First-principles data

According to HSE06 ΔSCF on r²SCAN geometries, an O atom (neighbours Ga at 1.77 Å (which has 4 O), Ga at 1.78 Å (4 O); 2.84 Å from the defect) at an O vacancy (charge +2; the missing O was bonded to 3 Ga; nearest metals Ga at 2.2 Å, Ga at 2.4 Å, Ga at 2.5 Å, Ga at 2.5 Å and Ga at 2.8 Å) in amorphous gallium zinc oxide with an atomic Ga:Zn ratio of 5:1 (remark: not checked against measurements; a learned potential made the glass; includes a lasting rearrangement of the glass; without the cell's charged background, about 0.2 eV higher per unit of positive charge) has a core-level O 1s binding-energy shift (relative to its element's mean in the defect-free film) of -0.60 eV.
At the HSE06 ΔSCF level, an O atom (bonded to 3 Al at 1.74 to 1.85 Å; 2.4 Å from the defect's centre; 3.0 Å into the amorphous Al2O3 from the interface) at an O vacancy (charge 0; 1.9 Å into the amorphous Al2O3 from the interface) in a stack of a-HfO2 on a-Al2O3 (remark: atoms' shifts narrowly missed their lab check; one small model of the interface) shows a core-level O 1s binding-energy shift (relative to the mean line inside the amorphous Al2O3 without the defect) of -0.03 eV.
At the HSE06 ΔSCF on r²SCAN geometries level, an O atom (neighbours Zn at 1.91 Å (which has 4 O), Zn at 2.00 Å (5 O), In at 2.11 Å (6 O), Zn at 2.40 Å (5 O)) in amorphous indium zinc oxide with an atomic In:Zn ratio of 1:2 (non-defective cell, melt-quench realization 3) (remark: not checked against measurements; a learned potential made the glass) shows a core-level O 1s binding-energy shift (relative to its element's mean in the defect-free film) of -0.89 eV.
According to HSE06 ΔSCF on r²SCAN geometries, an O atom (neighbours Ga at 1.81 Å (which has 4 O), Ga at 1.87 Å (4 O), Ga at 1.95 Å (5 O); 3.78 Å from the defect) at an O vacancy holding one H (charge -1; as H on metal; the missing O was bonded to 2 Ga and 1 Zn; nearest metals Zn at 1.8 Å, Ga at 1.8 Å, Ga at 2.4 Å, Ga at 3.0 Å and Ga at 3.2 Å) in amorphous gallium zinc oxide with an atomic Ga:Zn ratio of 2:1 (remark: not checked against measurements; a learned potential made the glass; it may ionize in a larger cell; metals trap two of the electrons; without the cell's charged background, about 0.2 eV higher per unit of positive charge) has a core-level O 1s binding-energy shift (relative to its element's mean in the defect-free film) of 0.21 eV.
At the r²SCAN ΔSCF level, the W-Y pair (WHf–YHf) in monoclinic HfO2 (charge +1, atom: O with 1 W at 1.86 Å, 1 Hf at 2.20 Å and 1 Y at 2.37 Å, 1.9 Å from the defect) (remark: such values missed their lab check) shows a core-level O 1s binding-energy shift (relative to the same site in the perfect crystal) of 0.83 eV, a core-level O 1s binding-energy shift (relative to the mean over O's sites in the perfect crystal) of 0.59 eV, an initial-state part of the O 1s shift (relative to the same site in the perfect crystal) of 1.25 eV and a final-state (screening) part of the O 1s shift (relative to the same site in the perfect crystal) of -0.42 eV.
According to HSE06 ΔSCF on r²SCAN geometries, an O atom (neighbours Ga at 1.93 Å (which has 5 O), Ga at 1.96 Å (4 O), In at 2.10 Å (6 O), In at 2.28 Å (6 O); 3.58 Å from the defect) at an O vacancy (charge +2; the missing O was bonded to 3 Ga; nearest metals Ga at 1.6 Å, Ga at 2.4 Å, Ga at 3.1 Å, In at 3.3 Å and Ga at 3.6 Å) in amorphous indium gallium oxide with an atomic In:Ga ratio of 1:5 (remark: not checked against measurements; a learned potential made the glass; includes a lasting rearrangement of the glass; without the cell's charged background, about 0.2 eV higher per unit of positive charge) has a core-level O 1s binding-energy shift (relative to its element's mean in the defect-free film) of 0.21 eV.
At the HSE06 ΔSCF on r²SCAN geometries level, an O atom (neighbours Ga at 1.82 Å (which has 4 O), Ga at 1.93 Å (5 O), In at 2.19 Å (5 O), Zn at 2.31 Å (5 O); 2.58 Å from the defect) at an O vacancy (charge +2; the missing O was bonded to 2 In, 1 Ga and 1 Zn; nearest metals In at 2.3 Å, Zn at 2.3 Å, In at 2.9 Å, Ga at 2.9 Å and Ga at 3.4 Å) in a-In–Ga–Zn–O with cation ratio In:Ga:Zn = 2:3:1 (remark: not checked against measurements; a learned potential made the glass; without the cell's charged background, about 0.2 eV higher per unit of positive charge) shows a core-level O 1s binding-energy shift (relative to its element's mean in the defect-free film) of -0.04 eV.
At the LAK ΔSCF on r²SCAN geometries level, an O atom (neighbours Zn at 1.95 Å (which has 4 O), Zn at 1.96 Å (4 O), In at 2.10 Å (3 O), In at 2.51 Å (5 O); 2.86 Å from the defect) at an O vacancy (charge 0; the missing O was bonded to 1 In and 2 Zn; nearest metals In at 1.2 Å, Zn at 1.8 Å, Zn at 1.8 Å, In at 3.4 Å and Zn at 3.5 Å) in amorphous In-Zn oxide (In:Zn = 1:1) (remark: not checked against measurements; a learned potential made the glass) shows a core-level O 1s binding-energy shift (relative to its element's mean in the defect-free film) of 0.03 eV.
At the HSE06 ΔSCF on r²SCAN+rVV10 geometries level, an O atom (in a molecule with no bond to the surface; bonded to C and Hf; O-C 1.43 Å, O-Hf 1.94 Å; one of 3 alike) of intact adsorbed Hf(OtBu)4 on β-Si3N4(0001) with 6.0 NH2 and 6.0 NH per nm² (coverage 0.67 per nm²) (remark: not checked against measurements) shows a core-level O 1s binding-energy shift (relative to O bonded to C and Hf in gaseous Hf(OtBu)4) of -0.57 eV.
According to r²SCAN ΔSCF, an O atom (neighbours Ga at 1.82 Å (which has 4 O), Ga at 1.94 Å (5 O), Ga at 1.98 Å (6 O); 2.28 Å from the defect) at an O vacancy (charge +2; the missing O was bonded to 3 Ga; nearest metals Ga at 2.1 Å, Ga at 2.1 Å, Ga at 2.2 Å, Ga at 3.1 Å and Ga at 3.1 Å) in amorphous Ga2O3 (remark: not checked against measurements; a learned potential made the glass; without the cell's charged background, about 0.2 eV higher per unit of positive charge) has a core-level O 1s binding-energy shift (relative to its element's mean in the defect-free film) of 0.75 eV.
According to HSE06 ΔSCF on r²SCAN geometries, an O atom (neighbours Ga at 1.82 Å (which has 4 O), Zn at 1.98 Å (4 O), In at 2.06 Å (4 O)) in a-In–Ga–Zn–O with cation ratio In:Ga:Zn = 1:3:6 (non-defective cell, melt-quench realization 7) (remark: not checked against measurements; a learned potential made the glass) has a core-level O 1s binding-energy shift (relative to its element's mean in the defect-free film) of 0.24 eV.